Computed values

formula; symmetry; method; theoretical band gap [eV]
Na2CeInS4; P2/m, no. 10; HSE; 1.70